Calculated properties

Q: What does vdW-DF-C09 give for substitutional As on the Se site (AsSe) (site 1 of 4) in Pb7S3Se4 (Cm) (1 out of 12) (remark: doubtful: it includes the strain energy of another functional's geometry)?
A: The substitution energy is 1.79 eV.